DFT results

HSE06 + Boltzmann transport with a constant mean free path predicts that intermetallic Ti3Pt5 in Ibam, no. 72 (r²SCAN meta-GGA geometry, axes labelled b, c, a from longest to shortest) (remark: the same calculation in r2SCAN missed its lab check) has an apparent carrier concentration from the magnitude of the mean Hall coefficient at 295 K of 2.80 ×10²² cm⁻³ and a μ_Hall/ℓ (T = 295 K, MFP ℓ in nm) of 1.06 cm2/V·s. r2SCAN with spin–orbit coupling + Boltzmann transport with a constant mean free path gives the barium palladium arsenide BaPdAs2 in Cmcm, no. 63 (r²SCAN geometry, c < a < b setting) (remark: the same calculation in r2SCAN missed its lab check; may not be converged; so anisotropic that a polycrystal's value can lie far from the mean) an apparent carrier concentration from the magnitude of the mean Hall coefficient at 295 K of 1.87 ×10²² cm⁻³ and a μ_Hall/ℓ (T = 295 K, MFP ℓ in nm) of 1.38 cm2/V·s. HSE06 + Boltzmann transport with a constant mean free path predicts that the molybdenum nickel boride Mo3NiB3 in Cmcm, no. 63 (r²SCAN geometry, a < b < c setting) (remark: the same calculation in r2SCAN missed its lab check) has an apparent carrier concentration from the magnitude of the mean Hall coefficient at 295 K of 2.36 ×10²² cm⁻³ and a μ_Hall/ℓ (T = 295 K, MFP ℓ in nm) of 1.78 cm2/V·s. r2SCAN with spin–orbit coupling + Boltzmann transport with a constant mean free path predicts that L21 Ni2ZnGe (crystal structure from r2SCAN) (remark: the same calculation in r2SCAN missed its lab check) has an apparent carrier concentration from the magnitude of the mean Hall coefficient at 295 K of 12.4 ×10²² cm⁻³ and a μ_Hall/ℓ (T = 295 K, MFP ℓ in nm) of 0.699 cm2/V·s. HSE06 + Boltzmann transport with a constant mean free path predicts that Ti2GeC MAX phase in P63/mmc, no. 194 (crystal structure from r2SCAN) (remark: the same calculation in r2SCAN missed its lab check) has an apparent carrier concentration from the magnitude of the mean Hall coefficient at 295 K of 3.61 ×10²² cm⁻³ and a μ_Hall/ℓ (T = 295 K, MFP ℓ in nm) of 1.39 cm2/V·s. r2SCAN + Boltzmann transport with a constant mean free path predicts that Mn5Si3-type Ti5Si3 (crystal structure from r2SCAN) (remark: this method missed its lab check; the bands' parts of the mean Hall coefficient nearly cancel, so unequal scattering could change even its sign) has an apparent carrier concentration from the magnitude of the mean Hall coefficient at 295 K of 10.4 ×10²² cm⁻³ and a μ_Hall/ℓ (T = 295 K, MFP ℓ in nm) of 0.273 cm2/V·s. LAK + Boltzmann transport with a constant mean free path predicts that SrNi2Ge in P63/mmc (r2SCAN structure) (remark: the same calculation in r2SCAN missed its lab check; so anisotropic that a polycrystal's value can lie far from the mean) has an apparent carrier concentration from the magnitude of the mean Hall coefficient at 295 K of 13.7 ×10²² cm⁻³ and a μ_Hall/ℓ (T = 295 K, MFP ℓ in nm) of 0.420 cm2/V·s. LAK + Boltzmann transport with a constant mean free path predicts that intermetallic Zr3Al2 in P42/mnm, no. 136 (crystal structure from r2SCAN) (remark: the same calculation in r2SCAN missed its lab check; so anisotropic that a polycrystal's value can lie far from the mean) has an apparent carrier concentration from the magnitude of the mean Hall coefficient at 295 K of 2.58 ×10²² cm⁻³ and a μ_Hall/ℓ (T = 295 K, MFP ℓ in nm) of 1.43 cm2/V·s. PBEsol + Boltzmann transport with a constant mean free path gives intermetallic HfPdGa in P-62c, no. 190 (crystal structure from r2SCAN) (remark: the same calculation in r2SCAN missed its lab check; so anisotropic that a polycrystal's value can lie far from the mean) an apparent carrier concentration from the magnitude of the mean Hall coefficient at 295 K of 0.672 ×10²² cm⁻³ and a μ_Hall/ℓ (T = 295 K, MFP ℓ in nm) of 2.37 cm2/V·s. HSE06 + Boltzmann transport with a constant mean free path gives the molybdenum nickel phosphide Mo2Ni6P3 in Pmmn, no. 59 (r²SCAN meta-GGA geometry, axes labelled b, c, a from longest to shortest) (remark: the same calculation in r2SCAN missed its lab check) an apparent carrier concentration from the magnitude of the mean Hall coefficient at 295 K of 1.09 ×10²² cm⁻³ and a μ_Hall/ℓ (T = 295 K, MFP ℓ in nm) of 2.67 cm2/V·s. LAK + Boltzmann transport with a constant mean free path gives the lithium zinc germanide LiZnGe in P-6m2, no. 187 (crystal structure from r2SCAN) (remark: the same calculation in r2SCAN missed its lab check; so anisotropic that a polycrystal's value can lie far from the mean) an apparent carrier concentration from the magnitude of the mean Hall coefficient at 295 K of 0.717 ×10²² cm⁻³ and a μ_Hall/ℓ (T = 295 K, MFP ℓ in nm) of 3.44 cm2/V·s. PBEsol + Boltzmann transport with a constant mean free path predicts that PdH in Fm-3m (r2SCAN structure) (remark: the same calculation in r2SCAN missed its lab check; the lattice has imaginary phonons at 295 K in one or more functionals) has an apparent carrier concentration from the magnitude of the mean Hall coefficient at 295 K of 23.1 ×10²² cm⁻³ and a μ_Hall/ℓ (T = 295 K, MFP ℓ in nm) of 0.304 cm2/V·s. LAK + Boltzmann transport with a constant mean free path gives the lanthanum vanadium nitride La3V2N6 in I4/mmm, no. 139 (crystal structure from r2SCAN) (remark: the same calculation in r2SCAN missed its lab check; so anisotropic that a polycrystal's value can lie far from the mean) an apparent carrier concentration from the magnitude of the mean Hall coefficient at 295 K of 0.398 ×10²² cm⁻³ and a μ_Hall/ℓ (T = 295 K, MFP ℓ in nm) of 4.83 cm2/V·s. r2SCAN + Boltzmann transport with a constant mean free path predicts that IrSn2 in Fm-3m (r2SCAN structure) (remark: this method missed its lab check) has an apparent carrier concentration from the magnitude of the mean Hall coefficient at 295 K of 2.15 ×10²² cm⁻³ and a μ_Hall/ℓ (T = 295 K, MFP ℓ in nm) of 2.41 cm2/V·s. r2SCAN + Boltzmann transport with a constant mean free path predicts that intermetallic HfGa in Pbcm, no. 57 (structure relaxed with r2SCAN, axes chosen so that a > b > c) (remark: this method missed its lab check; so anisotropic that a polycrystal's value can lie far from the mean) has an apparent carrier concentration from the magnitude of the mean Hall coefficient at 295 K of 1.38 ×10²² cm⁻³ and a μ_Hall/ℓ (T = 295 K, MFP ℓ in nm) of 1.52 cm2/V·s. HSE06 + Boltzmann transport with a constant mean free path gives intermetallic SrPtIn2 in Cmcm, no. 63 (r²SCAN meta-GGA geometry, axes labelled b, c, a from longest to shortest) (remark: the same calculation in r2SCAN missed its lab check) an apparent carrier concentration from the magnitude of the mean Hall coefficient at 295 K of 5.41 ×10²² cm⁻³ and a μ_Hall/ℓ (T = 295 K, MFP ℓ in nm) of 0.620 cm2/V·s.